Computed values

[optB86b-vdW on r²SCAN geometries] Al (Fm-3m), dissolved Fe (remark: the same calculation in r2SCAN missed its lab check on differences between solutes): equilibrium activation energy of diffusion by vacancies, from its most stable site = 1.79 eV
[HSE06 hybrid DFT] monoclinic HfO2 (P2_1/c, monoclinic), V_{O}–Ba_{Hf} pair, O sublattice position coordinated by 3 Hf atoms, mean separation 2.08 Å, total spin magnetization 1 μB (charge state +1), 0 μB (charge state 0) (remark: one charge is never the lowest (negative U); the host also self-traps holes; such energies were too low in their lab check): vertical photoionization energy (hole release from charge +1) = 2.10 eV
[TASK] As vacancy near the pseudomorphic In0.5Al0.5As/In0.5Ga0.5As(001) interface, distance into In0.5Ga0.5As from interface 1: 3.7 Å, first coordination shell of 2 Ga and 2 In (remark: one site in one model; shallow levels aren't counted): stable charge with the Fermi level at the VBM of In0.5Ga0.5As = 1 e, stable charge with the Fermi level at the CBM of In0.5Ga0.5As = -1 e
[LAK on r²SCAN geometries] amorphous Ga-Zn-O with Ga:Zn = 1:2, O atom (bonded to 1 Ga and 3 Zn; 3.50 Å from the defect) at an O vacancy (charge 0; the missing O was bonded to 4 Zn; nearest metals Zn at 1.4 Å, Zn at 1.4 Å, Zn at 1.7 Å, Zn at 3.1 Å and Zn at 3.4 Å) (remark: such values missed their lab check; a learned potential made the glass): quadrupole coupling C_Q of ¹⁷O = -3.14 MHz
[binary-encounter-Bethe (BEB) theory on G0W0 levels//ωB97X-D3(BJ)] gaseous ZrF3, name: zirconium trifluoride (remark: not checked against measurements): total electron-impact ionization cross section at 70 eV = 7.49 Å², total electron-impact ionization cross section at 100 eV = 7.85 Å², total electron-impact ionization cross section at 200 eV = 7.00 Å², total electron-impact ionization cross section at 500 eV = 4.54 Å², total electron-impact ionization cross section at 1000 eV = 2.87 Å²
[PBEsol on rescaled r²SCAN geometries] NbB2 (P6/mmm, hexagonal), O at a vacancy trap on the Nb sublattice, O coordinated by 2 B, vacancy formation energy included, O referenced to O2 gas and removed Nb to elemental Nb (remark: not checked against measurements; the real crystal is probably full of vacancies, unlike this ideal one): solution energy (without zero-point energy) = 2.19 eV, solution energy (with zero-point energy from r2SCAN) = 2.26 eV
[r²SCAN+rVV10//rev-vdW-DF2] CHNH on the Al-terminated (10-11) surface of Ni2Al3 (remark: the same calculation in rev-vdW-DF2 missed its lab check): formation energy (against CH4(g), NH3(g) and H2(g)) = 0.19 eV
[DD-r²SCAN] rutile TiO2, Fe_{Ti}, total magnetic moment 3 μB for q = +1 and 4 μB for q = 0 (remark: one charge is never the lowest (negative U); the spin is unsure; depends on the cell's size): mass-weighted displacement ΔQ between the charge states (+1/0) = 3.31 amu^½ Å, largest displacement of an atom between the charge states (+1/0) = 0.18 Å